Computed values

Within B2GP-PLYP-D3(BJ)//ωB97X-D3(BJ), dissociative electron ionisation of an isolated Mg(CF3)Cl molecule into Mg(CF3)⁺, atomic chlorine and 2 outgoing electrons (remark: not checked against measurements) is found to have a thermochemical threshold energy at 0 K of 12.22 eV. dissociative electron ionisation of an isolated MoO2HCl molecule into MoO2Cl⁺, atomic hydrogen and 2 outgoing electrons was studied in CCSD(T)//ωB97X-D3(BJ) (remark: not checked against measurements; some of this molecule's thresholds have a large triples correction), where its thermochemical threshold energy at 0 K equals 12.27 eV. dissociative electron attachment to gas-phase RuH2 yielding RuH⁻ + H was studied in ωB97M-V//ωB97X-D3(BJ) (remark: not checked against measurements; spin-contaminated), where its thermochemical threshold energy at 0 K equals 1.96 eV. Within CCSD(T)//ωB97X-D3(BJ), the gas-phase dissociative ionization e⁻ + CuS → Cu⁺ + S + 2 e⁻ (remark: not checked against measurements) is found to have a thermochemical threshold energy at 0 K of 10.62 eV. the gas-phase dissociative electron attachment e⁻ + ZrOBr2 → ZrOBr⁻ + Br was studied in CCSD(T)//ωB97X-D3(BJ) (remark: not checked against measurements), where its thermochemical threshold energy at 0 K equals 2.68 eV. dissociative electron attachment to gas-phase WOCl4 yielding WOCl3⁻ + Cl was studied in B2GP-PLYP-D3(BJ)//ωB97X-D3(BJ) (remark: not checked against measurements), where its thermochemical threshold energy at 0 K equals 0.76 eV. Within B2GP-PLYP-D3(BJ)//ωB97X-D3(BJ), the gas-phase dissociative electron attachment e⁻ + RuO2 → RuO + O⁻ (remark: not checked against measurements) is found to have a thermochemical threshold energy at 0 K of 4.20 eV. the gas-phase dissociative electron attachment e⁻ + AsH(NHMe)2 → As(NHMe)2⁻ + H was studied in r2SCAN-D4//ωB97X-D3(BJ) (remark: not checked against measurements), where its thermochemical threshold energy at 0 K equals 2.11 eV. Within r2SCAN-D4//ωB97X-D3(BJ), dissociative electron ionisation of an isolated PbOCl molecule into PbCl⁺, atomic oxygen and 2 outgoing electrons (remark: not checked against measurements) is found to have a thermochemical threshold energy at 0 K of 10.32 eV. dissociative electron attachment to gas-phase HfOF yielding O⁻ and HfF was studied in PBE0-D3(BJ)//ωB97X-D3(BJ) (remark: not checked against measurements), where its thermochemical threshold energy at 0 K equals 5.93 eV. Within r2SCAN-D4//ωB97X-D3(BJ), the gas-phase dissociative electron attachment e⁻ + ZnMeEt → ZnEt + CH3⁻ (remark: not checked against measurements) is found to have a thermochemical threshold energy at 0 K of 2.99 eV. the gas-phase dissociative ionization e⁻ + TMDSO → CH3SiHOSiH(CH3)2 + CH3⁺ + 2 e⁻ (parent molecule: 1,1,3,3-tetramethyldisiloxane) was studied in ωB97M-V//ωB97X-D3(BJ) (remark: not checked against measurements), where its thermochemical threshold energy at 0 K equals 13.77 eV. Within ωB97M-V//ωB97X-D3(BJ), the gas-phase dissociative ionization e⁻ + GeH2Cl → GeH2 + Cl⁺ + 2 e⁻ (remark: not checked against measurements) is found to have a thermochemical threshold energy at 0 K of 15.96 eV. Within B2GP-PLYP-D3(BJ)//ωB97X-D3(BJ), the gas-phase dissociative electron attachment e⁻ + Zr(vinyl)Cl3 → Zr(vinyl)Cl2 + Cl⁻ (remark: not checked against measurements) is found to have a thermochemical threshold energy at 0 K of 1.46 eV. Within ωB97M-V//ωB97X-D3(BJ), dissociative electron ionisation of an isolated NbBr2 molecule into NbBr⁺, atomic bromine and 2 outgoing electrons (remark: not checked against measurements) is found to have a thermochemical threshold energy at 0 K of 11.36 eV. Within CCSD(T)//ωB97X-D3(BJ), the gas-phase electron-impact dissociative ionization AlBr + e⁻ → Al⁺ + Br + 2e⁻ (remark: not checked against measurements) is found to have a thermochemical threshold energy at 0 K of 10.43 eV. the gas-phase ion-pair formation e⁻ + GeH3(OtBu) → GeH3⁻ + OtBu⁺ (rearranged) + e⁻ was studied in B2GP-PLYP-D3(BJ)//ωB97X-D3(BJ) (remark: not checked against measurements), where its thermochemical threshold energy at 0 K equals 8.11 eV. Within PBE0-D3(BJ)//ωB97X-D3(BJ), the gas-phase dissociative ionization e⁻ + SbCl2(OMe) → SbCl2⁺ + OCH3 + 2 e⁻ (remark: not checked against measurements) is found to have a thermochemical threshold energy at 0 K of 11.26 eV. Within ωB97M-V//ωB97X-D3(BJ), dissociative electron attachment to gas-phase RhClBr yielding RhCl⁻ + Br (remark: not checked against measurements; spin-contaminated) is found to have a thermochemical threshold energy at 0 K of 0.94 eV. the gas-phase dissociative ionization e⁻ + AlCl3(NCMe) → AlCl3 + MeCN⁺ + 2 e⁻ (NCMe: acetonitrile) was studied in B2GP-PLYP-D3(BJ)//ωB97X-D3(BJ) (remark: not checked against measurements), where its thermochemical threshold energy at 0 K equals 13.33 eV. Within B2GP-PLYP-D3(BJ)//ωB97X-D3(BJ), the gas-phase dissociative electron attachment e⁻ + HfMeCl3 → HfMeCl2 + Cl⁻ (remark: not checked against measurements) is found to have a thermochemical threshold energy at 0 K of 1.95 eV. Within ωB97M-V//ωB97X-D3(BJ), dissociative electron attachment to gas-phase Si(O)HBr yielding H⁻ and SiOBr (remark: not checked against measurements) is found to have a thermochemical threshold energy at 0 K of 2.70 eV. Within r2SCAN-D4//ωB97X-D3(BJ), the dissociative (e,2e) reaction of gas-phase MoCl3Br2 leading to neutral MoCl2Br2 and the Cl⁺ ion (remark: not checked against measurements) is found to have a thermochemical threshold energy at 0 K of 15.08 eV. neutral loss of CO on electron ionization of gaseous PtBr(CO)2 (products: PtBr(CO)⁺ + CO + 2 e⁻) was studied in PBE0-D3(BJ)//ωB97X-D3(BJ) (remark: not checked against measurements), where its thermochemical threshold energy at 0 K equals 10.82 eV.